First-principles data

crystal	symmetry	case	theory	average nearest-neighbor distance ⟨dNN⟩ [Å]	⟨d⟩ from the Pt site to its 12 NNs [Å]
rhombohedral CrFe5Pt	No. 160	at the lattice parameters of CrFe5Ni	GGA-PBEsol	2.375	2.528